A C-for-In substitution in indium monoarsenide (net charge +1 e) was studied in r²SCAN, where its C off-centering distance d_off equals 0.01 Å.